Computed values

BaCaTi<sub>2</sub>O<sub>6</sub> in P4/mmm, #123 was studied in a search for surface states (r2SCAN) (remark: may differ on a face or cut of like energy; the crystal distorts in a learned potential), where its computed extent of unoccupied surface states into the band gap equals 0.00 eV, its computed band gap narrowing due to occupied surface states equals 0.06 eV and its computed energy range of the band gap covered by surface states equals 0.06 eV. Within a search for surface states (r2SCAN), Y<sub>4</sub>O<sub>4</sub>S<sub>3</sub> in Amm2, #38 is found to have a computed extent of unoccupied surface states into the band gap of 0.28 eV, a computed band gap narrowing due to occupied surface states of 0.11 eV and a computed energy range of the band gap covered by surface states of 0.39 eV.